the reaction SiH2I2* → SiH2I* + I* on Si-terminated NiSi2(111) precovered with 8.7 Cl per nm² (1.15 nm² cell) was studied in rev-vdW-DF2 (remark: not checked against measurements; the surface itself rearranges; the layer rearranges into a higher form than its reference, and a lower one may exist; an adsorbed state may be short-lived), where its reaction energy E_rxn, non-interacting separate adsorbates equals 1.44 eV.